DFT results

| Crystal | Space group | System | Functional | Remark | Reduction in lattice thermal conductivity at 300 K [%] | Δ(1/κ) at 300 K [m K/kW] |
|---|---|---|---|---|---|---|
| 3C-SiC | F-43m | Bi on C's site, charge +1, no free-carrier scattering, 1e20 defects/cm³ | r2SCAN + T-matrix and Boltzmann transport | this method missed its lab check on dopants that give free carriers; the defect's scattering is probably a little low | 70 | 4.7 |